InBPAs (Pmm2)
functional: DFT-PBE
density: 4.953 g/cm³
mean distance to the nearest neighbour: 2.223 Å
lattice constant a: 3.627 Å
lattice constant b: 3.740 Å
lattice constant c: 5.721 Å
mean distance from the B site to its 4 nearest neighbours: 2.139 Å

monoclinic GaTaS2Se2 (Pm, monoclinic)
functional: PBE+D3(BJ)
density: 5.968 g/cm³
mean distance to the nearest neighbour: 2.435 Å
lattice constant a: 5.828 Å
lattice constant b: 3.504 Å
lattice constant c: 6.458 Å
β of the conventional cell: 93.97 °

GaAlNP (Pmm2)
functional: DFT-r2SCAN
density: 3.889 g/cm³
mean distance to the nearest neighbour: 2.066 Å
lattice constant a: 3.487 Å
lattice constant b: 3.537 Å
lattice constant c: 4.906 Å
mean distance from the P site to its 6 nearest neighbours: 2.670 Å

Cs$_2$AgBiCl$_6$ (P4/mmm)
functional: DFT-PBEsol
density: 4.204 g/cm³
mean distance to the nearest neighbour: 2.830 Å
lattice constant a: 5.350 Å
lattice constant c: 10.97 Å
mean distance from the Ag site to its 6 nearest neighbours: 2.724 Å

CdPbPCl (P3m1)
functional: rev-vdW-DF2
density: 6.325 g/cm³
mean distance to the nearest neighbour: 2.814 Å
lattice constant a: 3.419 Å
lattice constant c: 20.03 Å
mean distance from the Pb site to its 3 nearest neighbours: 2.840 Å

cubic HgFeAl4O8 (F-43m, cubic)
functional: DFT-PBEsol
density: 5.689 g/cm³
mean distance to the nearest neighbour: 1.949 Å
lattice constant a: 8.315 Å
mean distance from the O site to its 4 nearest neighbours: 1.970 Å

Lu$_3$Pt$_2$CoBi$_3$ (Imm2)
functional: DFT-PBEsol
density: 13.00 g/cm³
mean distance to the nearest neighbour: 2.750 Å
lattice constant a: 4.578 Å
lattice constant b: 13.74 Å
lattice constant c: 6.504 Å
mean distance from the Co site to its 8 nearest neighbours: 2.750 Å

GaAl$_3$O$_6$ (R-3), ordered, space group R-3, 50% unlike pairs
functional: DFT-PBEsol
density: 4.618 g/cm³
mean distance to the nearest neighbour: 1.871 Å
lattice constant a: 4.835 Å
lattice constant c: 26.28 Å

SnPbS$_2$ (P4mm)
functional: rev-vdW-DF2
density: 6.364 g/cm³
mean distance to the nearest neighbour: 2.778 Å
lattice constant a: 5.002 Å
lattice constant c: 4.068 Å
mean distance from the Pb site to its 4 nearest neighbours: 2.858 Å
experiment: SnPbS2 (teallite, GeS type, Pnma): density 6.501 g/cm³ (298 K, X-ray diffraction)

B2 RuNb (Pm-3m)
functional: DFT-PBE
density: 10.07 g/cm³
mean distance to the nearest neighbour: 2.749 Å
lattice constant a: 3.175 Å
mean distance from the Nb site to its 8 nearest neighbours: 2.749 Å
experiment: a = 3.185 Å (β austenite, B2, high-temperature phase)

In4SbAs3 (P-43m)
functional: DFT-PBEsol
density: 5.615 g/cm³
mean distance to the nearest neighbour: 2.671 Å
lattice constant a: 6.200 Å
mean distance from the Sb site to its 4 nearest neighbours: 2.772 Å

La$_2$CaMoO$_6$ (R-3)
functional: DFT-PBE
density: 5.872 g/cm³
mean distance to the nearest neighbour: 2.138 Å
lattice constant a: 5.978 Å
lattice constant c: 13.97 Å
mean distance from the Ca site to its 6 nearest neighbours: 2.314 Å

rutile NbO2 (P42/mnm)
functional: DFT (LDA)
density: 6.043 g/cm³
mean distance to the nearest neighbour: 1.999 Å
lattice constant a: 4.888 Å
lattice constant c: 2.873 Å
mean distance from the Nb site to its 6 nearest neighbours: 2.031 Å
experiment: density 5.9 g/cm³ (rutile type), a = 4.84 Å (rutile)

hcp Fe
functional: DFT-PBEsol
density: 9.450 g/cm³
mean distance to the nearest neighbour: 2.378 Å
lattice constant a: 2.429 Å
lattice constant c: 3.840 Å
shortest distance from Fe to another atom: 2.378 Å
experiment: Fe (Im-3m): density 7.86 g/cm³ (pure)

Ta$_2$S$_5$ (Pmm2)
functional: DFT-PBEsol
density: 5.621 g/cm³
mean distance to the nearest neighbour: 2.336 Å
lattice constant a: 4.654 Å
lattice constant b: 8.843 Å
lattice constant c: 7.497 Å
mean distance from the S site to its first shell of neighbours: 2.403 Å

LaPd$_3$Se$_4$ (Pm-3n), +1.5% (110) biaxial strain
functional: DFT-PBE
density: 7.021 g/cm³
mean distance to the nearest neighbour: 2.594 Å
shortest distance from Se to its first shell of neighbours: 2.522 Å
longest distance from Se to its first shell of neighbours: 2.534 Å
strain normal to the (110) plane: -1.725 %

GaAlP2 (R3m), R3m order with 38% unlike pairs
functional: DFT-PBE
density: 3.158 g/cm³
mean distance to the nearest neighbour: 2.382 Å
lattice constant a: 3.894 Å
lattice constant c: 76.26 Å

HfZrVN3 (P-3m1)
functional: DFT-PBE
density: 9.194 g/cm³
mean distance to the nearest neighbour: 2.201 Å
lattice constant a: 3.167 Å
lattice constant c: 15.08 Å
mean distance from the V site to its 6 nearest neighbours: 2.143 Å

Ni$_2$H (R-3m), (0001)-layered antiferromagnetic order
functional: DFT-PBE
density: 8.267 g/cm³
mean distance to the nearest neighbour: 1.831 Å

TiSiO$_4$ (I-4)
functional: DFT-PBEsol
density: 1.880 g/cm³
mean distance to the nearest neighbour: 1.655 Å
lattice constant a: 5.591 Å
lattice constant c: 7.908 Å
mean distance from the Ti site to its 4 nearest neighbours: 1.797 Å

H4MgZnO4 (C2/m)
functional: PBE+D3(BJ)
density: 3.271 g/cm³
mean distance to the nearest neighbour: 1.199 Å
lattice constant a: 10.65 Å
lattice constant b: 3.181 Å
lattice constant c: 5.512 Å
β of the conventional cell: 121.0 °

ZnSnO$_3$ (R32)
functional: DFT-PBEsol
density: 6.768 g/cm³
mean distance to the nearest neighbour: 2.029 Å
lattice constant a: 5.270 Å
lattice constant c: 14.21 Å
mean distance from the Zn site to its 6 nearest neighbours: 2.146 Å

In$_3$B$_2$As$_2$Sb$_3$ (R3m)
functional: DFT-PBE
density: 5.458 g/cm³
mean distance to the nearest neighbour: 2.486 Å
lattice constant a: 4.179 Å
lattice constant c: 53.18 Å
mean distance from the B site to its 4 nearest neighbours: 2.398 Å

Ti2SiO (Cmmm)
functional: DFT-PBEsol
density: 4.293 g/cm³
mean distance to the nearest neighbour: 2.138 Å
lattice constant a: 5.355 Å
lattice constant b: 7.281 Å
lattice constant c: 2.774 Å
mean distance from the Si site to its 8 nearest neighbours: 2.679 Å

Sc$_2$YInO$_6$ (Cm)
functional: DFT-PBEsol
density: 4.982 g/cm³
mean distance to the nearest neighbour: 2.071 Å
lattice constant a: 12.05 Å
lattice constant b: 3.248 Å
lattice constant c: 6.908 Å
β of the conventional cell: 106.1 °

Sn$_2$Sb$_2$Te$_5$ (P-1), ordered, space group P-1, 50% unlike pairs
functional: DFT-PBEsol
density: 6.359 g/cm³
mean distance to the nearest neighbour: 2.980 Å
lattice constant a: 7.530 Å
lattice constant b: 7.561 Å
lattice constant c: 11.52 Å

Cd8Se7Te (C2/m)
functional: DFT-r2SCAN
density: 6.901 g/cm³
mean distance to the nearest neighbour: 2.825 Å
lattice constant a: 14.07 Å
lattice constant b: 8.136 Å
lattice constant c: 7.043 Å
β of the conventional cell: 109.5 °

zinc-blende HfC, -1.5% strain applied along the [001] axis
functional: DFT-PBEsol
density: 10.04 g/cm³
mean distance to the nearest neighbour: 2.171 Å
shortest distance from C to its first shell of neighbours: 2.171 Å
longest distance from C to its first shell of neighbours: 2.171 Å
mean transverse strain: 0.726 %
experiment: unstrained HfC (rock salt, Fm-3m): density 12.67 g/cm³ (theoretical density)

InS (I4/mcm)
functional: DFT-PBEsol
density: 5.048 g/cm³
mean distance to the nearest neighbour: 2.686 Å
lattice constant a: 7.685 Å
lattice constant c: 6.544 Å
mean distance from the S site to its 2 nearest neighbours: 2.491 Å
experiment: InS (Pnnm): density 5.18 g/cm³

InAlO3 (R3)
functional: DFT-PBEsol
density: 5.803 g/cm³
mean distance to the nearest neighbour: 1.956 Å
lattice constant a: 5.254 Å
lattice constant c: 13.63 Å
mean distance from the In site to its 6 nearest neighbours: 2.201 Å

BaSrHfTiO$_6$ (F-43m), -1.5% (001) biaxial strain
functional: DFT-PBEsol
density: 7.113 g/cm³
mean distance to the nearest neighbour: 2.127 Å
shortest distance from Sr to its first shell of neighbours: 2.805 Å
longest distance from Sr to its first shell of neighbours: 2.839 Å
strain normal to the (001) plane: 0.892 %

NaGaH$_4$ (P4$_2$/nmc)
functional: DFT-PBEsol
density: 2.189 g/cm³
lattice constant a: 4.889 Å
lattice constant c: 6.141 Å